Computed values

With rVV10, we obtain for Ge substituting for Al (next to 4 P) in Al6P5As (C222) (8.33% Ge) a computed widest gap near the Fermi level of 1.200 eV and a computed gap between filled and empty levels of 0.000 eV.
Calculations on S incorporated on the O sublattice (SO) (site 3 of 4) in Be2La2O5 (No. 15) (1 out of 20) with DSH yield a computed widest gap near the Fermi level of 6.187 eV and a computed gap between filled and empty levels of 6.187 eV.
Calculations on a neutral Zn monovacancy (VZn) (next to 3 Se and 1 Te) in ordered ZnSe0.75Te0.25 (No. 38) (cell size N_atoms = 32) with DD-RSH-CAM (remark: doubtful: a hybrid seldom loses a moment, so this one has probably kept a false state from its start) yield a computed widest gap near the Fermi level of 1.822 eV, a computed gap between filled and empty levels of 0.000 eV, a net spin moment of the cell of 0.000 μB and a largest spin moment on one atom of 0.121 μB.
Calculations on ScIn2AlN4 (No. 38) with HSE06 yield a computed widest gap near the Fermi level of 2.378 eV and a computed gap between filled and empty levels of 2.378 eV.
With HSE06, we obtain for SrAlNbO5 (No. 15) a computed widest gap near the Fermi level of 4.732 eV and a computed gap between filled and empty levels of 4.732 eV.
Calculations on BaH2O7Cl2 (C2/c) with GW (G₀W₀@r2SCAN) yield a computed widest gap near the Fermi level of 9.031 eV and a computed gap between filled and empty levels of 9.031 eV.
With LDA, we obtain for neutral K on the Pb site (KPb) in K2PbHfSe4 (No. 10) (cell size N_atoms = 32) a computed widest gap near the Fermi level of 0.670 eV and a computed gap between filled and empty levels of 0.000 eV.
With RS-DDH, we obtain for Na2HSI (No. 11) a computed widest gap near the Fermi level of 5.633 eV and a computed gap between filled and empty levels of 5.633 eV.
With TASK, we obtain for Bi incorporated on the Se sublattice (BiSe) in ordered ZnS0.75Se0.25 (No. 186) (1 out of 6) (remark: doubtful: the moment doesn't fit the electron count, so bands are partly filled on this k-mesh) a computed widest gap near the Fermi level of 1.619 eV and a computed gap between filled and empty levels of 0.000 eV.
With PBEsol, we obtain for MgZnAl4O8 (No. 160) a computed widest gap near the Fermi level of 3.257 eV and a computed gap between filled and empty levels of 3.257 eV.
Calculations on monoclinic LaTaO4 with PBEsol yield a computed widest gap near the Fermi level of 3.460 eV and a computed gap between filled and empty levels of 3.460 eV.
Calculations on a neutral O vacancy (3-fold site) in BaCaRu2O8 (R-3) (36-atom cell) with HSE06 yield a computed widest gap near the Fermi level of 2.294 eV, a computed gap between filled and empty levels of 2.294 eV, a net spin moment of the cell of 12 μB and a largest spin moment on one atom of 1.024 μB.
Calculations on S incorporated on the O sublattice (SO) in Ca2LaBiO6 (No. 148) (2.38% S doping) with HISS+SOC yield a computed widest gap near the Fermi level of 4.079 eV and a computed gap between filled and empty levels of 4.079 eV.
Calculations on O incorporated on the F sublattice (OF) in K3H2F (No. 139) (1 out of 9) with r2SCAN yield a computed widest gap near the Fermi level of 3.705 eV and a computed gap between filled and empty levels of 0.699 eV.
With HSE06, we obtain for a neutral S monovacancy (VS) (site 2 of 2) in RbKSc2S4 (No. 187) (cell size N_atoms = 32) (remark: doubtful: the result may owe much to the strain of another method's geometry) a computed widest gap near the Fermi level of 2.488 eV.
With HSE06+D3(BJ), we obtain for a neutral Se monovacancy (VSe) (next to 2 Al and 1 P) in AlPSe3 (No. 12) (cell size N_atoms = 30) (remark: doubtful: the moment doesn't fit the electron count, so bands are partly filled on this k-mesh) a computed widest gap near the Fermi level of 0.880 eV, a computed gap between filled and empty levels of 0.000 eV, a net spin moment of the cell of 1 μB and a largest spin moment on one atom of 0.415 μB.